DFT results

Q: What does PBEsol give for Ni₂PdCu₃Fe₆ (P4/mmm, no. 123)?
A: The N(E) within ~0.4 eV of EF is 0.816 states/eV per atom, the spin polarisation of the electronic states near the Fermi level is -48.59 % and the highest spin magnetic moment among all atomic sites is 2.713 Bohr magnetons.

Task: estimate the PBEsol result for In₄Ca₄AsP₃ (Pm, no. 6).
Answer: computed electronic band gap 0.0 eV

Task: estimate the r²SCAN result for W₅Ti₄Al (P4/mmm, no. 123) (remark: doubtful).
Answer: polycrystalline longitudinal elastic wave velocity vl 4.699 km/s, transverse acoustic velocity vT in polycrystalline form 2.027 km/s and Debye temperature derived from elastic moduli 272.1 K

Q: What does r²SCAN give for Co₄NiGe₂ (R-3m, no. 166) ((0001) in-plane biaxial strain of +1.5%) (remark: doubtful)?
A: The average volume per atom is 12 Å³/atom.

Task: estimate the LDA result for Mn2FeCo (Imm2).
Answer: minimum optical phonon frequency ω_min at the Γ point (imaginary modes negative) 134.4 cm⁻¹

Task: estimate the LDA result for L12 Ir₃Ta.
Answer: N(E) within ~0.2 eV of EF 0.382 states/eV per atom and mean carrier speed at the Fermi energy 5.964 10⁵ m/s

Q: What does MS2 give for NiGe (P63/mmc)?
A: The N(E) within ~0.2 eV of EF is 0.454 states/eV per atom and the mean carrier speed at the Fermi energy is 7.078 10⁵ m/s.

Task: estimate the vdW-DF-cx result for In₃Pt₂ (P-3m1, no. 164) (under uniaxial strain of -1.5% in the [0001] direction).
Answer: average volume per atom 20 Å³/atom

Task: estimate the r²SCAN result for Nb2O5 (Pmma).
Answer: computed minimum direct band gap 2.491 eV
Experimentally, Nb2O5 (orthorhombic, Pbam) has a band gap of 3.5 eV.

Q: What does MVS give for Cd₂KCsAs₂ (P3m1, no. 156)?
A: The electron effective mass m* is 0.11 m_0.

Q: What does PET-OMat-S (machine-learned potential) give for Cr₈Mo (I4/mmm, no. 139)?
A: The elastic stiffness coefficient c44 is 93.00 GPa, the Voigt-Reuss-Hill Poisson ratio ν_VRH is 0.270, the polycrystalline longitudinal elastic wave velocity vl is 6.765 km/s, the transverse acoustic velocity vT in polycrystalline form is 3.799 km/s and the Debye temperature derived from elastic moduli is 548.4 K.

Task: estimate the r²SCAN result for Ag3Cd2BiO6 (C2/m).
Answer: a-axis lattice constant 5.834 Å, lattice constant b 10.14 Å, cell length c 6.688 Å, calculated density 7.524 g/cm3, mean nearest-neighbor separation 2.116 Å and cell angle beta (conventional cell) 107.8 °

Q: What does HSE06 give for Ga2Al4Sb3As3 (Cm)?
A: The computed minimum direct band gap is 0.853 eV.

Task: estimate the PBEsol result for Ni₃Fe₂V (P4/mmm, no. 123) ((001) in-plane biaxial strain of +2.4%).
Answer: out-of-plane strain ε⊥ for the (001) orientation -2.262 %

Task: estimate the mTASK result for NiLiC₂O₆ (R-3, no. 148).
Answer: highest spin magnetic moment among all atomic sites 2.106 Bohr magnetons

Q: What does PBEsol+DMFT give for MgMnSe2 (P-4m2) (+2% biaxial strain in the (001) plane, other dimensions held)?
A: The maximum long-time d-shell magnetic moment in the paramagnetic phase is 4.822 Bohr magnetons and the instantaneous d-shell moment (maximum over sites) is 4.840 Bohr magnetons.